Simulation summary

Calculations on a thin film exposing the (0001) face of Al (~7 Å thick, outermost Al replaced by Ag) with DFT-PBEsol yield an average distance from each atom to its closest neighbor of 2.801 Å, a distance between the outermost atomic planes of 4.554 Å and a first-neighbor distance from a substitutional site to the film's host atoms of 2.801 Å.